## V_O in a-InGaZnO4 (cooling rate 270 K/ps), 168-atom model no. 2, EF = E_CBM, chemical potential from ½O2
HSE06 (relaxed in HSE06) results
remark: a learned potential made the glass; not checked against measurements; corrected for the glass's own relaxation
site-minimum formation energy, charge +2: 2.03 eV